{"compound": "ordered FeAl1.5Ga0.5", "space_group": "No. 227", "method": "HSE06", "average volume per atom [Å³ per atom]": 13.1}